Task: estimate the r2SCAN+U result for CrSiO3 (space group Pnma).
Answer: cell volume per atom 11.0 Å3/atom